Calculated properties

- anatase-based superlattice with TiO2 and SiO2 layers parallel to the (100) plane, alternating 2 and 2 cation layers, stress-free, space group P2/m: r2SCAN+rVV10 (remark: not checked against measurements) effective coordination number (ECoN) of Si 5.2, Δr_max(Si) from the ideal site 0.64 angstrom, Δr_max(O) from the ideal site 0.59 angstrom